With r²SCAN+rVV10, we obtain for monoclinic NaLiAg<sub>2</sub>Cl<sub>6</sub> (space group C2/c, no. 15) a mean Bader charge (Na) of 0.87 e, a mean Bader charge (Li) of 0.91 e, a mean Bader charge (Ag) of 0.81 e and a mean Bader charge (Cl) of -0.57 e.